First-principles data

AgS₂Y (space group I4₁md, No. 109) / HSE06 / calculated band gap 1.9 eV
LiI (space group Fm-3m) / r²SCAN+rVV10 / density 4.19 g/cm³ / energy above competing phases -938 meV/atom / cohesive energy 2.90 eV/atom [measured: density = 4.06 g/cm³ (298 K), cohesive energy = 544 kJ/mol (sum over several changes of state)]
BiInS₃ (space group R3m, No. 160) / r²SCAN / hole mass in the heaviest direction 1.68 mₑ / density-of-states mass of the holes 5.66 mₑ / holes' distance to the next band at their edge 0.81 eV / holes' least distance to the next band, among the states near their edge 0.70 eV
H₇Ti₃ (space group P-3m1, No. 164) / r²SCAN / magnetic moment 0.0 μB/atom